Simulation summary

DFT-PBEsol run on YAsTe in P4/nmm, neutral Y-on-Te antisite defect (Y_Te), 48-site supercell (remark: doubtful: the cells may differ in a second way, such as a distortion that only some of them made, so their differences needn't come from the stated change) finished: DOS within ~0.4 eV of EF = 0.260 states/eV per atom
DFT-HSE06 run on Au6Ag5Ge in Immm finished: DOS within ~0.4 eV of EF = 0.249 states/eV per atom
HSEsol run on Fe7B3 in P63mc finished: DOS within ~0.4 eV of EF = 0.265 states/eV per atom, spin polarization around the Fermi energy = -35.92 %, largest local magnetic moment (spin contribution) = 2.830 μB
TM run on PdNb2S6 in C2/m, substitutional Ti on the Nb site (Ti_Nb), 1 out of 6 finished: DOS within ~0.4 eV of EF = 0.204 states/eV per atom
BLYP run on Ta3B2 in P4/mbm, Sc substituting for Ta (12-fold site), 1 in 18 finished: DOS within ~0.4 eV of EF = 0.355 states/eV per atom
BEEF-vdW run on PdNi2Sn4 in R-3m finished: DOS within ~0.4 eV of EF = 0.382 states/eV per atom
DFT-r2SCAN run on Mg9AgIn2 in P4/mmm finished: DOS within ~0.4 eV of EF = 0.382 states/eV per atom
DFT-HSE06 run on BaMg4Pd in Pmma finished: DOS within ~0.4 eV of EF = 0.510 states/eV per atom
DFT-PBEsol run on corundum-type V2O3 in R-3c, Mg substituting for V, 25% Mg finished: DOS within ~0.4 eV of EF = 0.603 states/eV per atom, spin polarization around the Fermi energy = 82.32 %, cell spin magnetic moment = 5 μB, largest local magnetic moment (spin contribution) = 1.387 μB
DFT-PBEsol run on CaZn2GaAl in I-4m2, substitutional Mg on the Zn site (Mg_Zn), 1 out of 10 finished: DOS within ~0.4 eV of EF = 0.349 states/eV per atom
HSE12s run on Co6Al5CdSi3 in C2/m, close dopant pair finished: DOS within ~0.4 eV of EF = 0.456 states/eV per atom
DFT-PBEsol run on Ca2Ag4Zn3Al in C222 (remark: doubtful) finished: DOS within ~0.4 eV of EF = 0.417 states/eV per atom
BEEF-vdW run on Zr4Pd4Cu4Ga2AlIn in I-42m finished: DOS within ~0.4 eV of EF = 0.422 states/eV per atom
r2SCAN+D3(BJ) run on ZrTiPt2Se6Te2 in Cm finished: DOS within ~0.4 eV of EF = 0.319 states/eV per atom, E_mix (ref. ZrPtSe3Te and TiPtSe3Te, both P3m1) = 2.548 meV per atom
DFT-HSE06 run on Pd3Cu2In in Cmmm finished: DOS within ~0.4 eV of EF = 0.213 states/eV per atom
HSE06+D3(BJ) run on ZrSn3S7Te in P3m1, neutral Te-on-Sn antisite (site 3 of 3), 36-atom cell finished: DOS within ~0.4 eV of EF = 0.142 states/eV per atom
DFT-HSE06 run on ordered BaPt2As0.25P0.75 in C222 finished: DOS within ~0.4 eV of EF = 0.268 states/eV per atom, E_mix (ref. BaPt2P and BaPt2As, both I41/amd) = -2.978 meV per atom
DFT-PBEsol run on Nb6SnS8 in P-3, substitutional O on the S site (O_S) (6-fold site), 1 out of 16 finished: DOS within ~0.4 eV of EF = 0.380 states/eV per atom
OFR2 run on SrAg3Ga9 in P-1, neutral Ga vacancy defect (Vac_Ga) (site 5 of 5), 26-site supercell finished: DOS within ~0.4 eV of EF = 0.338 states/eV per atom
DFT-PBEsol run on Zr2InN in P63/mmc, B substituting for N, 1 in 8 finished: DOS within ~0.4 eV of EF = 0.387 states/eV per atom
r2SCAN-L run on TiTa2NbC4 in P4/mmm, neutral Ta-on-Nb antisite defect (Ta_Nb), 32-site supercell finished: DOS within ~0.4 eV of EF = 0.323 states/eV per atom
DFT-PBEsol run on Ti3Pd5 in P4/mmm, Na substituting for Ti (next to 10 Pd and 4 Ti), 1 in 12 finished: DOS within ~0.4 eV of EF = 0.793 states/eV per atom
DFT-PBEsol run on CaTi2O4 in Cmcm, substitutional Cu on the Ca site (Cu_Ca), 1 out of 6 finished: DOS within ~0.4 eV of EF = 0.403 states/eV per atom
DFT-r2SCAN run on La9ScSn2 in P4/mmm, Ga substituting for Sn, 1 in 4 finished: DOS within ~0.4 eV of EF = 1.264 states/eV per atom